Within SCAN, MgPtP in P-6m2, No. 187 (at the lattice parameters of MgNiP) is found to have a DOS within ~0.2 eV of EF of 0.272 states/eV per atom and a mean Fermi speed of 10.12 10⁵ m/s.
Within rSCAN, WIrCu in P4/nmm, No. 129 (at the lattice parameters of RuIrCu) is found to have a DOS within ~0.2 eV of EF of 0.617 states/eV per atom.
HfNb2C2 in Immm, No. 71 was studied in MS1, where its DOS within ~0.2 eV of EF equals 0.288 states/eV per atom.
CaTi2Ir3 in P4/mmm was studied in GGA-PBEsol, where its DOS within ~0.2 eV of EF equals 0.536 states/eV per atom, its arithmetic mean of the Voigt and Reuss shear moduli equals 76.76 GPa, its E_VRH equals 198.2 GPa, its elastic stiffness c11 equals 280.9 GPa, its elastic stiffness c12 equals 79.90 GPa and its elastic stiffness c13 equals 106.3 GPa.
TiHfSSe3 in P3m1 was studied in LDA, where its DOS within ~0.2 eV of EF equals 0.170 states/eV per atom.
ordered Sr2LaAl0.5In0.5O in I4/mmm, No. 139 (at the lattice parameters of Ca4La2AlInO2) was studied in HSE, where its DOS within ~0.2 eV of EF equals 0.157 states/eV per atom.
Within GGA-PBEsol, Ti3C in R-3c (on the lattice of Ti3O) is found to have a DOS within ~0.2 eV of EF of 0.782 states/eV per atom.
NbMoGe2 in P3m1, No. 156 was studied in HSE12s, where its DOS within ~0.2 eV of EF equals 0.430 states/eV per atom.
Within r2SCAN+SOC, Ba2Rh2Ga in R-3m, No. 166 is found to have a DOS within ~0.2 eV of EF of 0.564 states/eV per atom.
Within r²SCAN, Au2AgZn in Fm-3m, No. 225 (under 16 GPa pressure) is found to have a DOS within ~0.2 eV of EF of 0.242 states/eV per atom and a mean Fermi speed of 14.87 10⁵ m/s.
Within HSE03, Mo2IrSi3 in P4/mmm, No. 123 (under biaxial strain of +3% in the (110) plane, other dimensions fixed) is found to have a DOS within ~0.2 eV of EF of 0.583 states/eV per atom, an energy difference ΔE with respect to the unstrained lattice of 36.93 meV atom⁻¹ and a mean biaxial stress (tension positive) of 13.67 GPa.
Within LAK, L12 Ni3Mn (at the lattice parameters of Ni3Pd) is found to have a DOS within ~0.2 eV of EF of 0.484 states/eV per atom, a spin polarization around the Fermi energy of -48.47 % and a largest single-site spin moment (m_max) of 3.796 μ_B. Experimentally, unstrained Ni3Mn (Pm-3m) has an ordered moment of 3.2 μB (for Mn, ordered alloy).
Within BEEF-vdW, SrPtAuZn in R3m, No. 160 (at the lattice parameters of SrPtCuZn) is found to have a DOS within ~0.2 eV of EF of 0.278 states/eV per atom.
LaPdCu2 in R3m, No. 160 was studied in GGA-PBEsol, where its DOS within ~0.2 eV of EF equals 0.510 states/eV per atom, its mean Fermi speed equals 4.150 10⁵ m/s, its arithmetic mean of the Voigt and Reuss shear moduli equals 29.16 GPa, its E_VRH equals 78.91 GPa, its elastic stiffness c11 equals 147.1 GPa and its elastic stiffness c12 equals 69.87 GPa.
Ag3Cu in I4/mmm, No. 139 (at the lattice parameters of Pd3Cu) was studied in HSE, where its DOS within ~0.2 eV of EF equals 0.215 states/eV per atom and its mean Fermi speed equals 15.43 10⁵ m/s.
Within r²SCAN, ScTiRuFe in F-43m, No. 216 (at the lattice parameters of ScZrRuFe) (remark: doubtful) is found to have a DOS within ~0.2 eV of EF of 1.048 states/eV per atom, a mean Fermi speed of 2.869 10⁵ m/s, a spin polarization around the Fermi energy of -61.23 % and a largest single-site spin moment (m_max) of 2.490 μ_B.